Crystal; System; Functional; Remark; Result
reaction EtCpH* → (EtCp)* + H* on Si-terminated NiSi2(111) precovered with 13.0 Si per nm²; 1.15 nm² cell, EtCpH: 1-ethylcyclopentadiene; rev-vdW-DF2; "this method missed its lab check on clean surfaces' barriers; the surface itself rearranges; the layer rearranges into a higher form than its reference, and a lower one may exist; the barrier may be too high, as the path starts above the reactants' lowest state"; reverse reaction barrier with respect to separately adsorbed products 1.15 eV
the reaction Si2H6* → 2 SiH3* on Mo(321) precovered with 7.2 Cl per nm²; 1.11 nm² cell; r2SCAN+rVV10//rev-vdW-DF2; "the same calculation in rev-vdW-DF2 missed its lab check on clean surfaces' barriers; the layer rearranges into a higher form than its reference, and a lower one may exist; only an estimate, as no saddle converged"; "reverse reaction barrier with respect to separately adsorbed products 3.31 eV; ETS relative to the gas-phase reactant -0.95 eV"
the reaction O2* → 2 O* on Rh(111) precovered with 9.9 O per nm²; 1.01 nm² cell; optB88-vdW//rev-vdW-DF2; "the same calculation in rev-vdW-DF2 missed its lab check on clean surfaces' barriers; the layer rearranges into a higher form than its reference, and a lower one may exist; the search may have missed a lower arrangement of the layer"; reverse reaction barrier with respect to separately adsorbed products 2.14 eV
SiH2Cl2* dissociating to SiHCl2* + H* on Co/Si-terminated CoSi(100) at 3.2 Me-amd/nm²; 1.56 nm² cell, Me-amd: N,N'-dimethylacetamidinate; optB88-vdW//rev-vdW-DF2; "the same calculation in rev-vdW-DF2 missed its lab check on clean surfaces' barriers; the layer rearranges into a lower form than its reference; the layer has a lower arrangement that the search missed; only an estimate, as no saddle converged"; reverse reaction barrier with respect to separately adsorbed products 0.53 eV
AlH(CH3)2* → AlH(CH3)* + CH3* on the Al/Rh-terminated RhAl(110) surface with 15.8 preadsorbed Al atoms/nm²; cell cross-section 1.01 nm^2; RPBE//rev-vdW-DF2; "the surface itself rearranges; an adsorbed state may be short-lived"; reverse reaction barrier with respect to separately adsorbed products 0.27 eV
SiH4* + I* → SiH3* + HI* step on Si-terminated TaSi2(10-12) bearing an I precoverage of 6.5 atoms per nm²; cell cross-section 1.53 nm^2; r2SCAN+rVV10//rev-vdW-DF2; "the same calculation in rev-vdW-DF2 missed its lab check on clean surfaces' barriers; the surface itself rearranges; an adsorbed state may be short-lived; the layer rearranges into a higher form than its reference, and a lower one may exist; the barrier may be far too high, as the path may not begin at the reactant's lowest pose; the search may have missed a lower arrangement of the layer"; reverse reaction barrier with respect to separately adsorbed products 0.73 eV
NiCl2(ad) → NiCl(ad) + Cl(ad) on Al/Ni-terminated NiAl(110) precovered with 12.8 × 10¹⁴ Al atoms/cm²; cell cross-section 0.94 nm^2; RPBE//rev-vdW-DF2; the surface itself rearranges; reverse reaction barrier with respect to separately adsorbed products 0.73 eV
the reaction SiH3Cl* → SiH2Cl* + H* on Si-terminated CoSi2(111) precovered with 6.3 CH2CHCH2 per nm²; 1.12 nm² cell; optB88-vdW//rev-vdW-DF2; "the same calculation in rev-vdW-DF2 missed its lab check on clean surfaces' barriers; the surface itself rearranges; the layer rearranges into a higher form than its reference, and a lower one may exist; the barrier may be too high, as the path starts above the reactants' lowest state; the search may have missed a lower arrangement of the layer; a lower path may have been missed; DFT didn't follow the whole path"; reverse reaction barrier with respect to separately adsorbed products 1.54 eV
the reaction O2* → 2 O* on Si-terminated tetragonal WSi2(112) precovered with 12.9 O per nm²; 1.24 nm² cell; optB88-vdW//rev-vdW-DF2; "the same calculation in rev-vdW-DF2 missed its lab check on clean surfaces' barriers; the surface itself rearranges; the layer rearranges into a higher form than its reference, and a lower one may exist; may include a further rebuilding of the surface"; reverse reaction barrier with respect to separately adsorbed products 4.77 eV
splitting of surface-bound SiH2Cl2 into surface-bound SiHCl2 and H on the Ni/Si-terminated (111) face of NiSi already carrying 8.6 CO adsorbates per square nanometer; cell cross-section 1.16 nm^2; r2SCAN+rVV10//rev-vdW-DF2; "the same calculation in rev-vdW-DF2 missed its lab check on clean surfaces' barriers; the layer rearranges into a higher form than its reference, and a lower one may exist; the surface itself rearranges; the barrier may be too high, as the path starts above the reactants' lowest state"; reverse reaction barrier with respect to separately adsorbed products 1.52 eV
CH3OH* dissociation into CH3O* + H* on the Ru(0001) surface at an acac coverage of 2.5 nm⁻²; 1.59 nm² cell, acac: acetylacetonate; RPBE//rev-vdW-DF2; -; reverse reaction barrier with respect to separately adsorbed products 1.96 eV
reaction Si2H6* → 2 SiH3* on Si-terminated PtSi(011) (axes b < a < c) precovered with 17.7 Pt per nm²; cell cross-section 1.58 nm^2; rev-vdW-DF2; "this method missed its lab check on clean surfaces' barriers; a bond is so stretched that an adsorbate may be little more than its pieces; only an estimate, as no saddle converged; a reactant or product has no intact minimum"; reverse reaction barrier with respect to separately adsorbed products 3.31 eV